DFT results

| crystal | case | theory | remark | Fermi energy measured from the bottom of the conduction band in the dopant-free host with as many added electrons and a uniform neutralizing background [eV] |
|---|---|---|---|---|
| BP (F-43m) with C on 1.56% of the B sites (6.7×10²⁰ cm⁻³) | periodic array of neutral dopants, at the undoped r2SCAN lattice, no spin-orbit coupling | TASK on r²SCAN geometries | not checked against measurements | 0.199 |